Simulation summary

Formula & Symmetry & Case & Functional & Result \\
\hline
monoclinic MgBrAt & C2/m, #12 & Al$_{\mathrm{Mg}}$, sublattice concentration 1/12 & BEEF-vdW & calculated widest gap near the Fermi level 1.370 eV; calculated gap between filled and empty levels 0.347 eV \\
tetragonal Ca$_{4}$Ru$_{4}$B$_{3}$C & I4mm, #107 & - & r2SCAN & volume 21.0 Å³/atom \\